DFT results

Task: estimate the transition-state theory on rev-vdW-DF2//r2SCAN+rVV10 result for bis(2,4-dimethylpentadienyl)ruthenium adsorbed on a full inhibitor layer of (dimethylamino)trimethylsilane (bound by SiMe3(NMe2) + H* → SiC3H9* + C2H7N; 0.7 per nm²) on model SiOCH: methylated a-SiO₂, 2.8 Si-CH₃ nm⁻², 1.4 OH nm⁻² (in-plane cell area 1.45 nm², pressure of the gas 10 Pa) (remark: not checked against measurements; one patch of a glass that a learned potential made; the slab may have a lower form; with estimated vibrations).
Answer: log10 of the equilibrium fractional coverage by the intact molecule at 250 °C, ignoring reactions -10.0